Computed values

An O atom (bonded to 1 In and 2 Ga; 3.67 Å from the defect) at an O vacancy (charge 0; the missing O was bonded to 1 Ga and 2 Zn; nearest metals Ga at 1.5 Å, Zn at 1.7 Å, Zn at 1.9 Å, Ga at 2.7 Å and Ga at 2.7 Å) in amorphous InGaZnO4 (cooled at 270 K/ps) was studied in r2SCAN (remark: not checked against measurements; a learned potential made the glass; includes a lasting rearrangement of the glass; with the core hole its sign may differ), where its O 1s XPS binding energy shift (initial-state approximation) referenced to the mean of all O sites in the defect-free film equals -0.29 eV and its O 1s binding energy shift in the initial-state approximation, relative to the same atom without the defect equals -0.14 eV.